Relaxed structures from a DFT study of a Si vacancy near the interface of SiO2 on Si0.5Ge0.5(001) strained to Si

They can include metastable forms and reference structures, such as a clean host or a free molecule. Learned potentials proposed many of the starting structures, and made any amorphous part.

A periodic cell (Ge44H6O69Si88, charge +2), relaxed in r2SCAN:
207
Lattice="10.8886 0 0 0 10.8886 0 0.5626 0.159 30.5215" pbc="T T T"
O 2.887 8.169 0.132
O 8.396 2.683 0.262
Si 4.424 4.159 0.624
Si 1.711 7.102 0.579
Si 3.963 9.331 0.604
Si 1.348 1.22 0.655
Si 7.537 7.349 0.747
Si 9.172 9.113 0.731
Si 7.303 1.553 0.754
Si 9.478 3.783 0.842
Si 2.823 5.402 1.866
Ge 5.654 8.23 1.926
Si 8.348 5.503 2.001
Ge 0.168 8.251 1.969
Si 2.843 10.889 1.99
Ge 5.748 2.814 2.05
Si 8.311 10.828 2.114
Ge 0.138 2.602 2.155
Ge 4.253 1.394 3.342
Ge 4.239 6.77 3.287
Si 1.562 4.067 3.368
Ge 9.754 6.799 3.421
Si 1.532 9.563 3.416
Si 7.057 4.164 3.463
Si 6.917 9.548 3.47
Ge 9.654 1.264 3.551
Si 2.919 8.181 4.739
Si 2.926 2.768 4.786
Ge 0.214 5.39 4.836
Ge 5.598 5.449 4.828
Si 8.353 8.195 4.802
Si 8.357 2.768 4.858
Ge 0.188 10.812 4.929
Ge 5.57 10.903 4.856
Ge 1.597 1.38 6.213
Ge 7.002 1.387 6.233
Si 4.243 4.088 6.221
Si 9.71 4.071 6.242
Ge 1.613 6.809 6.192
Ge 7.019 6.824 6.217
Si 4.204 9.517 6.202
Si 9.67 9.487 6.272
Si 2.921 5.431 7.637
Si 8.355 5.411 7.622
Ge 0.221 8.167 7.647
Ge 5.623 8.222 7.629
Si 2.896 10.858 7.63
Si 8.333 10.867 7.643
Ge 0.203 2.743 7.656
Ge 5.635 2.777 7.658
Ge 9.687 1.346 9.044
Ge 4.241 1.357 9.012
Si 1.598 4.079 9.026
Ge 4.262 6.813 9.045
Ge 9.701 6.781 9.018
Si 7 9.545 9.048
Si 7.042 4.093 9.052
Si 1.597 9.521 9.054
Si 2.936 2.751 10.438
Ge 0.203 5.396 10.439
Si 8.352 8.171 10.406
Si 8.363 2.746 10.473
Ge 5.665 5.44 10.463
Si 2.962 8.218 10.488
Ge 11.066 10.828 10.451
Ge 5.617 10.892 10.464
Ge 1.613 1.33 11.799
Si 4.287 4.082 11.83
Si 9.725 4.072 11.848
Ge 1.613 6.778 11.814
Si 9.661 9.475 11.821
Ge 6.987 1.385 11.883
Ge 7.078 6.804 11.878
Si 4.314 9.555 11.925
Ge 0.251 2.73 13.202
Si 3 5.442 13.23
Ge 10.988 8.066 13.212
Si 8.308 10.803 13.216
Ge 5.617 2.804 13.339
Si 8.421 5.426 13.297
Ge 5.807 8.272 13.342
Si 2.896 10.87 13.289
Ge 9.684 1.317 14.487
Si 1.487 9.443 14.527
Si 1.649 4.083 14.55
Ge 4.322 6.895 14.628
Ge 4.202 1.395 14.724
Si 7.065 4.139 14.726
Ge 9.618 6.823 14.786
Si 7.199 9.534 14.9
Si 10.803 10.58 15.784
Si 8.366 2.635 15.964
Ge 11.124 5.32 15.996
Si 2.812 8.162 15.961
Si 3.027 2.972 16.134
Ge 5.868 5.732 16.107
Ge 5.586 10.874 16.125
Si 8.944 9.54 16.801
O 0.692 0.411 17.024
Si 10.101 3.55 17.191
Si 1.769 6.551 17.3
Si 7.244 1.129 17.376
Si 4.193 4.612 17.388
Si 3.966 9.62 17.351
O 2.25 2.388 17.475
Si 0.724 1.86 17.745
O 8.288 10.774 17.708
O 2.998 5.619 17.917
O 9.335 8.395 17.949
Ge 6.787 7.027 17.986
H 3.063 10.595 18.017
H 9.704 3.981 18.542
O 0.889 7.27 18.469
O 4.98 3.906 18.615
O 6.758 1.904 18.726
Si 10.31 7.619 19.047
Si 5.279 8.647 18.978
O 0.375 1.542 19.267
Si 6.242 3.274 19.417
O 9.516 6.234 19.38
O 7.49 4.319 19.482
Si 7.982 5.843 19.752
O 5.873 9.913 19.825
O 4.717 7.554 20.067
O 10.589 8.472 20.37
Si 10.803 1.353 20.788
O 5.703 2.996 20.888
O 9.185 1.23 20.997
O 7.822 6.198 21.319
Si 5.544 10.432 21.346
O 0.533 10.828 21.297
O 4.466 0.737 21.404
O 0.456 2.647 21.545
O 3.115 2.942 21.578
Si 4.56 7.636 21.703
Si 10.688 9.431 21.669
Si 4.569 2.305 21.815
O 6.899 0.137 21.959
O 3.043 7.217 22.043
Si 8.481 0.309 22.149
O 1.523 4.972 22.063
O 4.926 9.156 22.134
O 9.154 9.727 22.105
Si 1.699 3.356 22.271
O 5.56 6.627 22.449
Si 7.035 6.04 22.739
Si 2.346 6.054 22.933
O 0.607 8.8 22.897
O 6.969 4.48 23.166
O 5.121 2.526 23.321
O 8.765 0.98 23.581
O 3.522 5.205 23.65
O 1.589 2.843 23.789
O 7.727 6.915 23.906
Si 6.173 3.449 24.144
O 1.439 6.696 24.1
Si 0.641 8.081 24.343
H 2.099 3.265 24.489
O 10.037 7.763 24.817
Si 8.113 1.194 25.037
O 7.168 2.501 24.98
O 5.37 4.339 25.227
Si 3.961 5.11 25.194
Si 8.606 7.197 25.241
O 7.247 10.759 25.432
O 1.377 8.962 25.47
O 4.107 6.587 25.801
O 2.785 4.222 25.876
O 8.781 5.788 26.031
O 9.331 1.467 26.062
O 7.933 8.309 26.215
O 5.425 8.877 26.249
Si 6.9 9.539 26.444
H 2.884 10.738 26.41
O 0.762 2.725 26.729
Si 2.116 9.549 26.79
Si 4.504 7.703 26.9
Si 10.155 2.265 27.191
Si 2.053 3.586 27.167
O 3.134 8.414 27.402
Si 8.971 5.206 27.526
O 9.342 3.625 27.566
O 3.135 2.631 27.896
O 5.274 4.21 27.939
O 1.011 9.969 27.91
O 6.959 10.186 27.939
O 1.662 4.823 28.119
O 5.326 6.898 28.064
O 5.435 1.493 28.245
O 10.181 6.049 28.243
O 7.578 5.439 28.313
O 10.346 1.219 28.425
Si 4.603 2.85 28.53
Si 5.996 5.517 28.596
Si 6.193 0.259 28.984
Si 11.045 10.766 29.021
Si 0.6 5.565 29.072
O 9.954 9.753 29.686
O 1.407 6.768 29.798
H 7.808 7.267 29.841
O 5.116 10.244 29.803
O 7.271 0.925 29.985
O 4.487 3.129 30.129
O 10.966 4.487 30.15
H 2.475 2.334 30.23
O 5.768 5.427 30.213
O 1.074 0.284 30.296

A periodic cell (Ge44H6O69Si88), relaxed in r2SCAN:
207
Lattice="10.8886 0 0 0 10.8886 0 0.5626 0.159 30.5215" pbc="T T T"
O 2.862 8.162 0.116
O 8.378 2.67 0.241
Si 4.4 4.141 0.633
Si 1.689 7.089 0.569
Si 3.932 9.324 0.605
Si 1.312 1.245 0.698
Si 7.499 7.346 0.738
Si 9.137 9.098 0.727
Si 7.286 1.545 0.756
Si 9.442 3.788 0.828
Si 2.798 5.397 1.849
Ge 0.138 8.232 1.945
Ge 5.62 8.231 1.915
Ge 5.725 2.797 2.044
Si 8.307 5.496 1.98
Si 2.81 10.878 1.983
Si 8.286 10.819 2.097
Ge 0.11 2.646 2.159
Ge 4.22 1.383 3.338
Ge 4.209 6.766 3.28
Si 1.537 4.089 3.376
Ge 9.714 6.79 3.404
Si 1.492 9.551 3.409
Ge 9.629 1.265 3.533
Si 7.025 4.159 3.461
Si 6.883 9.55 3.455
Si 2.88 8.173 4.716
Si 2.893 2.765 4.76
Si 8.328 2.759 4.833
Ge 0.173 5.398 4.825
Ge 5.559 5.438 4.809
Si 8.31 8.191 4.765
Ge 5.537 10.892 4.84
Ge 0.15 10.809 4.905
Ge 1.558 1.381 6.193
Ge 6.969 1.382 6.217
Si 4.199 4.081 6.205
Si 9.673 4.065 6.228
Ge 1.571 6.813 6.184
Ge 6.983 6.825 6.196
Si 4.166 9.506 6.186
Si 9.616 9.482 6.24
Ge 0.171 2.743 7.63
Ge 5.591 2.765 7.617
Si 2.87 5.416 7.607
Si 8.31 5.405 7.588
Ge 0.155 8.169 7.607
Ge 5.584 8.212 7.604
Si 2.854 10.853 7.589
Si 8.294 10.855 7.616
Ge 9.647 1.348 9.017
Ge 4.19 1.357 8.981
Si 1.556 4.075 9.025
Si 6.989 4.085 9.013
Ge 4.208 6.8 9.014
Ge 9.658 6.766 8.996
Si 1.528 9.527 8.999
Si 6.957 9.537 9.032
Si 2.899 2.74 10.422
Si 8.318 2.752 10.423
Ge 5.595 5.398 10.415
Ge 11.046 5.386 10.42
Si 8.302 8.146 10.376
Si 2.866 8.205 10.406
Ge 11.046 10.847 10.415
Ge 5.564 10.897 10.419
Si 9.639 9.479 11.744
Ge 1.572 1.347 11.817
Ge 6.929 1.412 11.837
Si 4.237 4.063 11.842
Si 9.665 4.072 11.832
Ge 1.565 6.773 11.806
Ge 6.993 6.756 11.823
Si 4.182 9.567 11.81
Si 8.255 10.788 13.101
Ge 11.073 2.742 13.204
Si 2.94 5.425 13.235
Ge 10.954 8.094 13.162
Ge 5.612 8.229 13.15
Si 8.336 5.387 13.276
Si 2.875 10.867 13.284
Ge 5.602 2.809 13.36
Ge 9.607 1.275 14.427
Si 1.463 9.427 14.507
Si 1.549 4.125 14.593
Ge 4.306 6.858 14.621
Si 7.107 9.372 14.555
Ge 9.439 6.955 14.685
Ge 4.238 1.35 14.754
Si 7.035 4.132 14.809
Si 10.775 10.599 15.719
Si 2.792 8.154 15.94
Si 8.366 2.529 16.004
Ge 11.003 5.452 16.039
Si 3.035 3.005 16.133
Ge 5.745 10.732 16.098
Ge 5.921 5.851 16.187
O 9.671 9.607 16.439
O 0.702 0.519 16.856
Si 10.073 3.574 17.198
Si 4.008 9.581 17.305
Si 4.227 4.667 17.35
Si 1.748 6.605 17.365
Si 7.39 0.934 17.503
O 2.268 2.43 17.493
Si 0.739 1.898 17.7
Si 8.674 9.465 17.738
O 2.977 5.621 17.898
Ge 7.091 7.456 17.873
H 3.149 10.649 17.888
O 4.976 3.88 18.57
H 9.645 3.943 18.562
O 0.982 7.336 18.615
O 6.834 1.939 18.71
Si 5.291 8.566 18.94
O 9.689 8.958 18.945
O 0.392 1.403 19.188
Si 6.307 3.353 19.332
O 7.468 4.506 19.341
O 9.607 6.333 19.506
Si 10.547 7.667 19.491
Si 7.995 6.034 19.661
O 5.871 9.874 19.781
O 4.649 7.555 20.069
Si 10.919 1.25 20.734
O 5.831 3.083 20.843
O 9.309 1.126 20.998
O 11.063 8.097 20.965
O 7.754 6.292 21.26
Si 5.605 10.404 21.293
O 0.689 10.749 21.271
O 4.624 0.789 21.36
O 0.598 2.567 21.442
O 3.235 2.978 21.51
Si 4.701 2.361 21.743
Si 4.522 7.665 21.684
Si 10.935 9.404 21.913
O 7.026 10.858 21.894
O 1.565 4.94 22.023
Si 8.588 0.211 22.139
O 3.008 7.258 22.066
O 4.905 9.187 22.112
Si 1.799 3.325 22.192
O 9.351 9.671 22.171
O 5.512 6.658 22.46
Si 7.011 6.106 22.688
Si 2.324 6.059 22.906
O 7.005 4.549 23.148
O 5.203 2.57 23.27
O 0.795 9.134 23.311
O 8.763 0.946 23.56
O 1.692 2.791 23.707
O 3.504 5.245 23.66
O 7.683 6.973 23.883
O 1.359 6.676 24.038
Si 6.222 3.506 24.114
H 2.165 3.234 24.42
Si 0.659 8.055 24.502
O 10.007 7.737 24.766
O 7.219 2.548 24.946
Si 8.113 1.202 25.007
O 5.385 4.374 25.197
Si 3.962 5.124 25.193
Si 8.57 7.211 25.214
O 7.21 10.796 25.427
O 1.324 8.632 25.838
O 2.799 4.204 25.857
O 4.069 6.584 25.857
O 9.342 1.441 26.028
O 8.713 5.8 26.016
O 7.953 8.352 26.195
O 5.44 8.851 26.225
H 2.833 10.601 26.35
Si 6.894 9.556 26.43
O 0.781 2.69 26.683
Si 4.558 7.683 26.94
Si 2.152 9.453 26.955
Si 2.06 3.562 27.141
Si 10.174 2.24 27.153
O 9.371 3.613 27.493
Si 8.98 5.19 27.492
O 3.259 8.416 27.572
O 3.142 2.61 27.868
O 5.29 4.185 27.931
O 6.942 10.182 27.93
O 5.433 6.867 28.045
O 1.654 4.784 28.104
O 1.131 9.991 28.091
O 5.424 1.478 28.238
O 10.204 6.041 28.168
O 7.619 5.361 28.343
O 10.356 1.197 28.386
Si 4.598 2.836 28.528
Si 6.036 5.47 28.609
Si 6.178 0.247 28.989
Si 0.593 5.55 29.046
Si 11.021 10.777 29.088
O 9.911 9.741 29.669
O 1.404 6.749 29.766
H 7.767 7.277 29.828
O 5.098 10.233 29.798
O 7.259 0.921 29.974
O 4.455 3.124 30.117
O 10.912 4.489 30.111
H 2.441 2.275 30.193
O 5.769 5.393 30.213
O 0.916 0.34 30.425

A periodic cell (Ge44H6O69Si88, charge -1, net moment 1 μB), relaxed in r2SCAN:
207
Lattice="10.8886 0 0 0 10.8886 0 0.5626 0.159 30.5215" pbc="T T T"
O 2.889 8.187 0.122
O 8.393 2.699 0.254
Si 4.439 4.17 0.642
Si 1.717 7.118 0.597
Si 3.964 9.347 0.616
Si 1.353 1.264 0.694
Si 7.305 1.569 0.775
Si 7.54 7.38 0.763
Si 9.182 9.135 0.753
Si 9.463 3.804 0.859
Si 2.824 5.413 1.862
Ge 5.648 8.252 1.936
Si 2.842 0.016 1.998
Si 8.339 5.526 2.008
Ge 0.175 8.263 1.981
Ge 5.753 2.828 2.067
Si 8.306 10.846 2.121
Ge 0.117 2.63 2.176
Ge 4.23 6.786 3.303
Ge 4.246 1.411 3.363
Si 1.555 4.094 3.384
Ge 9.745 6.819 3.438
Si 1.526 9.586 3.439
Si 7.05 4.191 3.487
Si 6.905 9.575 3.484
Ge 9.637 1.282 3.578
Si 2.906 8.199 4.746
Si 2.914 2.789 4.787
Ge 0.204 5.412 4.849
Ge 5.58 5.463 4.84
Si 8.335 8.22 4.8
Ge 5.561 0.033 4.872
Si 8.345 2.792 4.867
Ge 0.176 10.832 4.941
Ge 1.576 1.414 6.228
Si 4.219 4.105 6.24
Ge 1.597 6.836 6.216
Ge 7.003 6.854 6.226
Si 4.185 9.534 6.221
Ge 6.985 1.422 6.255
Si 9.693 4.093 6.262
Si 9.645 9.504 6.285
Si 2.899 5.446 7.647
Si 8.33 5.436 7.621
Ge 5.611 8.246 7.638
Si 2.861 10.876 7.625
Si 8.326 10.901 7.644
Ge 0.19 2.775 7.672
Ge 5.604 2.795 7.67
Ge 0.175 8.174 7.657
Ge 4.191 1.377 9.022
Si 1.543 9.544 9.047
Si 6.99 9.585 9.049
Ge 9.673 1.378 9.073
Si 1.567 4.119 9.065
Si 7.019 4.122 9.058
Ge 4.243 6.829 9.055
Ge 9.67 6.774 9.06
Si 2.888 2.767 10.45
Si 2.901 8.23 10.448
Si 8.33 8.207 10.403
Ge 5.585 10.92 10.437
Si 8.35 2.796 10.474
Ge 11.061 5.4 10.501
Ge 5.648 5.452 10.472
Ge 11.045 10.845 10.476
Ge 6.965 1.428 11.844
Si 4.236 4.109 11.834
Si 9.617 9.511 11.845
Si 4.24 9.566 11.847
Ge 1.57 1.356 11.856
Si 9.688 4.078 11.945
Ge 1.563 6.848 11.863
Ge 7.026 6.873 11.877
Si 2.938 5.454 13.233
Si 8.173 10.783 13.181
Ge 11.047 2.643 13.323
Ge 5.612 2.845 13.302
Si 8.411 5.543 13.301
Ge 11.018 8.208 13.277
Ge 5.653 8.3 13.277
Si 2.923 10.885 13.274
Ge 9.501 1.195 14.589
Si 1.638 4.042 14.563
Si 6.994 4.296 14.643
Ge 4.247 6.909 14.646
Si 1.526 9.557 14.6
Ge 4.296 1.349 14.699
Ge 9.733 6.856 14.845
Si 7.133 9.398 14.798
Si 8.247 2.787 15.858
Si 3.014 2.825 16.035
Ge 11.179 5.292 16.034
Si 2.76 8.194 16.048
Ge 5.834 5.778 16.134
Ge 5.673 10.823 16.106
Si 9.687 10.62 16.53
Si 8.953 8.356 16.581
Si 10.055 3.502 17.123
O 11.117 0.175 17.213
O 2.121 2.022 17.18
Si 7.247 1.272 17.32
Si 4.245 4.454 17.253
Si 1.853 6.447 17.387
Si 4.048 9.596 17.381
O 8.542 0.299 17.613
Si 0.599 1.707 17.658
O 3.096 5.477 17.818
Ge 7.107 7.25 17.782
O 9.996 8.168 17.958
H 3.168 10.557 18.104
H 9.65 3.901 18.484
O 4.969 3.804 18.556
O 6.796 1.923 18.755
O 1.201 6.851 18.825
Si 5.434 8.547 18.907
Si 10.603 7.356 19.208
O 0.505 1.696 19.269
Si 6.264 3.316 19.376
O 7.462 4.404 19.422
O 9.628 6.092 19.542
Si 8.006 5.926 19.657
O 5.993 9.841 19.789
O 4.812 7.514 20.046
O 10.815 8.241 20.547
Si 10.881 1.329 20.731
O 5.745 3.08 20.875
O 9.262 1.197 20.961
O 0.605 10.765 21.14
O 7.748 6.276 21.245
O 4.583 0.754 21.311
Si 5.616 10.403 21.263
O 0.509 2.536 21.648
O 3.162 2.901 21.58
Si 4.586 7.643 21.646
Si 10.806 9.392 21.657
Si 4.644 2.309 21.761
O 6.971 10.962 21.936
O 3.064 7.196 21.985
O 9.252 9.688 22.032
Si 8.554 0.258 22.09
O 1.557 4.918 22.075
O 4.912 9.179 22.075
Si 1.757 3.303 22.292
O 5.551 6.683 22.513
Si 7.041 6.091 22.682
Si 2.375 6.047 22.888
O 0.7 8.974 23.003
O 6.992 4.53 23.135
O 5.186 2.515 23.282
O 8.822 0.912 23.544
O 3.544 5.223 23.652
O 1.701 2.826 23.83
O 7.773 6.937 23.865
O 1.45 6.716 24.031
Si 6.221 3.467 24.089
Si 0.689 8.105 24.353
H 2.192 3.304 24.505
O 10.076 7.772 24.796
O 7.249 2.527 24.902
Si 8.167 1.2 24.982
O 5.4 4.321 25.199
Si 4.009 5.126 25.183
Si 8.634 7.217 25.203
O 7.275 10.799 25.439
O 1.418 8.887 25.555
O 4.173 6.6 25.799
O 2.827 4.271 25.9
O 9.391 1.488 26.001
O 8.79 5.815 26.015
O 7.972 8.343 26.179
O 5.466 8.894 26.252
Si 6.938 9.567 26.439
H 2.915 10.711 26.43
O 0.807 2.746 26.722
Si 2.161 9.524 26.843
Si 4.566 7.707 26.908
Si 10.195 2.272 27.155
Si 2.094 3.606 27.177
O 3.203 8.405 27.444
O 9.374 3.632 27.516
Si 9.007 5.217 27.502
O 3.177 2.64 27.885
O 5.323 4.211 27.932
O 6.99 10.197 27.94
O 1.061 9.963 27.956
O 5.398 6.899 28.056
O 5.462 1.493 28.236
O 1.695 4.817 28.156
O 10.229 6.053 28.199
O 7.628 5.429 28.316
O 10.367 1.211 28.374
Si 4.642 2.857 28.532
Si 6.046 5.512 28.607
Si 6.214 0.262 28.995
Si 11.067 10.785 29.036
Si 0.617 5.574 29.085
O 9.973 9.782 29.699
O 1.412 6.785 29.801
O 5.129 10.247 29.798
H 7.81 7.308 29.851
O 7.282 0.941 29.99
O 4.522 3.14 30.122
O 10.939 4.508 30.145
O 5.797 5.426 30.213
O 1.085 0.354 30.289
H 2.496 2.386 30.282

A periodic cell (Ge44H6O69Si88, charge -1, net moment 1 μB), relaxed in r2SCAN:
207
Lattice="10.8886 0 0 0 10.8886 0 0.5626 0.159 30.5215" pbc="T T T"
O 2.87 8.177 0.124
O 8.379 2.686 0.253
Si 1.699 7.105 0.593
Si 3.944 9.338 0.616
Si 1.332 1.267 0.719
Si 4.428 4.16 0.654
Si 9.156 9.13 0.75
Si 7.291 1.561 0.782
Si 9.449 3.8 0.843
Si 7.516 7.372 0.761
Si 2.808 5.407 1.866
Ge 5.626 8.244 1.939
Si 8.318 5.513 2.001
Ge 0.15 8.249 1.973
Si 2.816 10.888 2.006
Ge 5.734 2.811 2.077
Si 8.287 10.837 2.129
Ge 0.099 2.644 2.183
Ge 4.209 6.777 3.31
Ge 4.22 1.396 3.368
Si 1.536 4.094 3.394
Ge 9.719 6.806 3.434
Si 1.495 9.567 3.444
Si 7.031 4.178 3.492
Si 6.88 9.566 3.488
Ge 9.62 1.28 3.576
Si 2.886 2.773 4.791
Ge 5.555 5.446 4.845
Si 2.875 8.179 4.755
Si 8.306 8.203 4.798
Si 8.319 2.774 4.875
Ge 0.174 5.403 4.856
Ge 0.142 10.82 4.945
Ge 5.528 10.904 4.88
Ge 1.553 1.393 6.234
Si 4.189 4.086 6.245
Ge 1.567 6.817 6.229
Ge 6.975 6.841 6.23
Si 4.152 9.515 6.23
Ge 6.954 1.4 6.261
Si 9.667 4.075 6.269
Si 9.602 9.491 6.287
Si 8.302 5.424 7.622
Ge 5.571 8.219 7.647
Si 2.833 10.856 7.639
Ge 0.157 2.744 7.675
Ge 5.573 2.774 7.673
Si 2.864 5.415 7.658
Ge 0.145 8.175 7.654
Si 8.26 10.858 7.662
Ge 4.177 1.346 9.036
Ge 9.64 6.78 9.047
Ge 9.624 1.337 9.052
Si 1.538 4.076 9.077
Si 6.975 4.117 9.052
Ge 4.198 6.811 9.064
Si 1.505 9.532 9.065
Si 6.918 9.546 9.099
Si 8.307 2.766 10.432
Si 8.283 8.167 10.428
Si 2.865 2.711 10.463
Ge 5.603 5.439 10.481
Ge 11.038 5.406 10.466
Si 2.855 8.206 10.466
Ge 10.975 10.815 10.483
Ge 5.503 10.873 10.518
Ge 6.945 1.417 11.843
Si 4.21 4.07 11.835
Si 9.635 4.083 11.849
Ge 1.524 1.296 11.857
Ge 1.524 6.825 11.873
Ge 7.012 6.804 11.918
Si 9.593 9.441 11.872
Si 4.115 9.529 11.957
Ge 11.063 2.752 13.202
Si 2.919 5.431 13.221
Si 8.235 10.834 13.183
Ge 5.575 2.8 13.305
Si 8.396 5.426 13.318
Ge 10.877 8.024 13.311
Ge 5.627 8.255 13.295
Si 2.665 10.757 13.41
Ge 9.636 1.299 14.472
Ge 4.079 1.377 14.578
Si 1.537 4.133 14.58
Ge 4.28 6.812 14.645
Si 7.029 4.13 14.702
Si 6.888 9.691 14.734
Si 1.238 9.318 14.843
Ge 9.41 6.899 14.934
Si 8.31 2.585 15.95
Si 2.9 2.834 15.969
Si 2.766 8.005 16.048
Ge 5.366 0.093 16.11
Ge 11.036 5.358 16.051
Ge 5.868 5.704 16.135
Si 8.235 9.198 16.601
Si 10.557 9.608 16.727
O 2.025 1.929 17.052
O 10.841 0.248 17.212
Si 10.033 3.519 17.188
Si 4.264 4.343 17.221
Si 7.149 1.086 17.356
Si 1.867 6.298 17.433
Si 3.879 9.563 17.355
Si 0.523 1.7 17.641
O 7.929 10.554 17.625
Ge 7.015 7.368 17.746
O 3.087 5.292 17.847
O 10.781 8.66 18.08
H 2.885 10.429 18.053
O 5.058 3.652 18.466
H 9.651 3.921 18.559
O 6.989 1.926 18.769
O 1.307 6.694 18.918
Si 5.31 8.592 18.889
Si 10.859 7.53 19.243
O 0.603 1.616 19.253
Si 6.395 3.339 19.312
O 7.494 4.548 19.3
O 9.608 6.482 19.314
Si 8.031 6.091 19.555
O 5.886 9.899 19.734
O 4.725 7.573 20.054
Si 10.992 1.341 20.738
O 11.061 8.225 20.688
O 5.885 3.146 20.829
O 9.372 1.212 20.967
O 7.841 6.329 21.178
Si 5.643 10.455 21.231
O 0.726 10.804 21.223
O 4.66 0.842 21.314
O 3.28 3.028 21.495
O 0.623 2.6 21.58
Si 4.75 2.409 21.708
Si 4.607 7.709 21.663
Si 10.937 9.429 21.742
O 7.058 10.946 21.826
O 9.352 9.692 22
Si 8.628 0.252 22.054
O 1.623 4.973 22.091
O 3.102 7.281 22.078
O 4.961 9.243 22.082
Si 1.87 3.358 22.239
O 5.627 6.734 22.45
Si 7.123 6.156 22.621
Si 2.419 6.096 22.934
O 7.077 4.604 23.109
O 0.761 9.06 23.136
O 5.258 2.62 23.238
O 8.831 0.882 23.528
O 3.601 5.274 23.677
O 1.849 2.808 23.755
O 7.852 7.004 23.808
Si 6.299 3.545 24.063
O 1.47 6.732 24.074
H 2.337 3.259 24.449
Si 0.732 8.122 24.439
O 7.313 2.572 24.858
O 10.117 7.785 24.863
Si 8.178 1.21 24.958
O 5.482 4.384 25.19
Si 4.06 5.14 25.207
Si 8.649 7.25 25.194
O 7.248 10.841 25.434
O 1.465 8.86 25.66
O 2.893 4.236 25.892
O 4.168 6.602 25.86
O 9.408 1.47 25.979
O 8.748 5.84 26.006
O 7.971 8.383 26.147
O 5.466 8.899 26.256
Si 6.93 9.595 26.428
H 2.944 10.716 26.508
O 0.824 2.736 26.676
Si 2.201 9.527 26.932
Si 4.591 7.714 26.953
Si 10.213 2.269 27.124
Si 2.104 3.597 27.152
O 9.393 3.635 27.464
Si 9.002 5.214 27.479
O 3.25 8.417 27.533
O 3.162 2.633 27.9
O 5.303 4.214 27.94
O 6.983 10.21 27.935
O 1.092 9.967 28.032
O 1.678 4.815 28.113
O 5.447 6.904 28.08
O 5.449 1.495 28.244
O 10.222 6.054 28.174
O 7.635 5.385 28.323
O 10.382 1.218 28.354
Si 4.628 2.855 28.542
Si 6.057 5.497 28.621
Si 6.2 0.26 29
Si 0.606 5.562 29.062
Si 11.048 10.798 29.062
O 9.938 9.794 29.696
O 1.407 6.761 29.791
H 7.785 7.302 29.85
O 5.116 10.239 29.798
O 7.267 0.934 29.998
O 4.505 3.137 30.131
O 10.918 4.493 30.116
O 5.804 5.406 30.226
O 1.013 0.374 30.346
H 2.486 2.361 30.286
